First-principles data

| Compound | Symmetry | Method | Remark | Formation energy [eV/atom] |
|---|---|---|---|---|
| Co1 I1 Te1 | Pmmn, no. 59 | DFT (LDA) | - | -0.28 |
| Ba1 Cd2 Rb2 S3 Se1 | Cm, no. 8 | DFT (r2SCAN) | - | -1.36 |
| Al1 Mo1 Ni1 Ta1 | F-43m, no. 216 | MACE-MPA-0 (machine-learned potential) | - | -0.12 |
| Co4 Ge1 Mn4 Sn3 Ti4 | P-43m, no. 215 | MACE-MPA-0 (machine-learned potential) | - | -0.28 |
| Cu3 Nb2 Ru3 | P-3m1, no. 164 | DFT-PBEsol | - | -0.09 |
| La4 S1 Se1 Te2 | P2/m, no. 10 | AM05 | doubtful: it includes the strain energy of another functional's geometry | -1.84 |
| Cu7 Ru1 V1 | Imm2, no. 44 | r²SCAN+D3(BJ)-ATM | doubtful: it includes the strain energy of another functional's geometry | 0.10 |
| CaHfN2 | R-3m | DFT (r2SCAN) | - | -1.82 |
| Ir1 Y8 Zn2 | C2/m, no. 12 | hybrid DFT (HSE06) | doubtful: it includes the strain energy of another functional's geometry | -0.35 |
| I2 K1 | C2/m, no. 12 | MACE-MPA-0 (machine-learned potential) | - | -1.17 |
| Pt1 Sn2 | P21/c, no. 14 | DFT-PBEsol | - | -0.46 |
| Mn2Ni10Al3Ga | Amm2 | MACE-MPA-0 (machine-learned potential) | - | -0.33 |